First-principles data

## Cs2Sr(TeO3)2 [No. 166]
r²SCAN results
Sr quadrupolar coupling constant CQ (absolute value): 25.8 MHz
highest NQR transition frequency for Sr: 4.30 MHz
Vzz(Te): -37.5 ×10²¹ V/m²
ηQ(Te): 0.00
Vzz(O): 10.4 ×10²¹ V/m²
ηQ(O): 0.16

## SrCaZn2 [No. 38]
r²SCAN results
distance between nearest zinc atoms: 2.59 Å
shortest Ca–Zn bond length: 3.13 Å
shortest Sr–Zn bond length: 3.28 Å

## LaYNi2 [No. 26]
r²SCAN results
unscreened intraband plasma energy: 2.78 eV
minimum unscreened plasma energy over polarizations: 2.34 eV
lowest-energy plasmon: 12.21 eV
localized surface plasmon resonance quality factor −ε1/ε2 at 633 nm: 0.02
total solar absorptance of an opaque surface: 40 %
visible light transmittance of a 10 nm film: 22 %

## C16H19NO3S [No. 1]
r2SCAN+rVV10 results
electron occupation of the 2p subshell per carbon atom: 2.8
centre of gravity of the occupied C 2p states with respect to the top of the valence band: -5.26 eV
electron occupation of the 1s subshell per hydrogen atom: 0.7
centre of gravity of the occupied H 1s states with respect to the top of the valence band: -5.62 eV
electron occupation of the 2p subshell per oxygen atom: 4.6
centre of gravity of the occupied O 2p states with respect to the top of the valence band: -3.53 eV

## Ba3Pt2Sb3 [No. 63]
r2SCAN+rVV10 results
Drude plasma energy ħΩ_p: 1.94 eV
root-mean-square Fermi velocity: 4.47 ×10⁵ m/s
product of resistivity and mean free path: 63.4 ×10⁻¹⁶ Ω m²
minimum plasma frequency: 0.46 eV
largest intraband plasma frequency: 3.11 eV
ρ0λ along the best axis: 26.2 ×10⁻¹⁶ Ω m²

## Pt9AuAl2 [No. 123]
r²SCAN results
N(EF): 0.88 per eV per atom

## TiRh2Ir [No. 123]
r²SCAN results
interband ε2 averaged over 800–2500 nm: 39

## Sr2AuGa3 [No. 187]
r²SCAN results
DOS at EF with SOC: 0.66 per eV per atom

## V6Mo5Si [No. 71]
r²SCAN results
mean Bader basin volume V_Bader of V: 10.6 Å³
mean Bader basin volume V_Bader of Mo: 17.6 Å³
mean Bader basin volume V_Bader of Si: 17.5 Å³

## Ti2MoP2 [No. 127]
r²SCAN results
reflectivity at 450 nm: 48 %
reflectivity at 550 nm: 52 %
reflectivity at 633 nm: 57 %
reflectivity at 650 nm: 58 %

## C6H16F4N2Si [P21]
HSE results
calculated direct band gap: 8.41 eV
calculated band gap including spin-orbit coupling: 8.25 eV

## TlZnBr3 [No. 1]
r2SCAN shifted to the HSE06 gap with spin–orbit coupling results
n (λ = 589 nm, E at 40° to b): 2.05
principal refractive index at 589 nm (axis inclined 30° to c): 2.11
n(589 nm) at 38° from the a axis: 2.14

## Sr8Mg2Au [No. 12]
r²SCAN results
calculated Eg: 0.00 eV

## Ba5Zn2(BO3)4F2 [No. 15]
r²SCAN results
V/N: 14.5 Å³ per atom

## NaCa2ScCl8 [P2/m]
r2SCAN+rVV10 results
energy separation between the two highest valence bands: 0.01 eV

## TlInThCl6 [No. 163]
r2SCAN+rVV10 results
electron occupation of the 6d subshell per thorium atom: 2.0
electron occupation of the 5f subshell per thorium atom: 0.6
centre of gravity of the occupied Th 5f states with respect to the top of the valence band: -2.08 eV
electron occupation of the 3p subshell per chlorine atom: 5.4
centre of gravity of the occupied Cl 3p states with respect to the top of the valence band: -2.40 eV

## CoTiTeO6 [No. 163]
r2SCAN+U results
Vzz(Co): 8.34 ×10²¹ V/m²
ηQ(Co): 0.00
Co quadrupolar coupling constant CQ (absolute value): 84.7 MHz
highest NQR transition frequency for Co: 18.1 MHz
Vzz(Ti): 3.09 ×10²¹ V/m²
ηQ(Ti): 0.00

## La4PtAgAu2 [No. 166]
r²SCAN results
Vzz(Ag): -3.79 ×10²¹ V/m²
ηQ(Ag): 0.00

## Sr3In2(SeO3)6 [R-3c]
r²SCAN results
Vzz(Sr): 4.44 ×10²¹ V/m²
ηQ(Sr): 0.56
Sr quadrupolar coupling constant CQ (absolute value): 32.8 MHz
highest NQR transition frequency for Sr: 5.32 MHz
Vzz(Se): -36.2 ×10²¹ V/m²
ηQ(Se): 0.15

## Na2MnRuO6 [No. 14]
r2SCAN+U results
V/N: 10.2 Å³ per atom

## Sr2Zn2O2SeS [No. 156]
HSE results
calculated direct band gap: 3.10 eV
calculated band gap including spin-orbit coupling: 2.97 eV
calculated smallest direct gap including spin–orbit coupling (SOC): 2.97 eV

## LaBr2F [No. 194]
r2SCAN+rVV10 shifted to the HSE06 gap results
static refractive index n(0): 1.88
high-frequency dielectric constant ε∞: 3.54
refractive index at 589 nm: 1.92
zero-frequency electronic birefringence Δn(0): 0.006
refractive-index anisotropy at 589 nm: 0.004
Abbe coefficient: 31

## Na4SbO5 [No. 79]
r2SCAN shifted to the HSE06 gap results
static refractive index n(0): 2.39
high-frequency dielectric constant ε∞: 5.73
refractive index at 589 nm: 1.35
zero-frequency electronic birefringence Δn(0): 0.966
refractive-index anisotropy at 589 nm: 0.467
optical absorption edge at 1 μm⁻¹ (direct transitions only): 0.76 eV

## Zr4NbAl3 [No. 12]
r²SCAN results
mean Bader basin volume V_Bader of Zr: 17.9 Å³
mean Bader basin volume V_Bader of Nb: 22.0 Å³
mean Bader basin volume V_Bader of Al: 21.9 Å³

## Ca4InGa3 [No. 25]
r²SCAN results
stiffness matrix element C44: 40.8 GPa
stiffness matrix element C55: 21.0 GPa
stiffness matrix element C66: 42.3 GPa

## PdBi [No. 14]
r²SCAN results
ρλ product along the least favorable axis: 15.3 ×10⁻¹⁶ Ω m²

## Rb4Br3F [No. 13]
r2SCAN+rVV10 results
hole mass 9° off the c-axis: 2.3 m_e
hole effective mass at 9° from the a* axis: 11 m_e
hole effective mass along b: 20 m_e

## LaIr2O6 [No. 162]
r²SCAN results
bulk modulus K: 151 GPa

## HfRhPtGa [No. 119]
r²SCAN results
ε1 at 633 nm: 8.4
Im(ε) at 633 nm: 27

## Ba3Ni3Ga8 [No. 71]
r²SCAN results
electron occupation of the 5p subshell per barium atom: 5.9
DOS-weighted average of E − EF over occupied Ba 5p states: -13.57 eV
electron occupation of the 3d subshell per nickel atom: 9.0
DOS-weighted average of E − EF over occupied Ni 3d states: -1.60 eV
electron occupation of the 4s subshell per gallium atom: 1.2
DOS-weighted average of E − EF over occupied Ga 4s states: -6.26 eV

## TaMo7 [No. 47]
r²SCAN results
abs. cross section per particle volume (small sphere in water, 400–700 nm): 9.4 μm²/μm³
abs. cross section per particle volume (small sphere in water, 700–1350 nm): 4.1 μm²/μm³

## Zn2Mn(PO4)2 [No. 2]
r2SCAN+U results
calculated direct band gap: 3.25 eV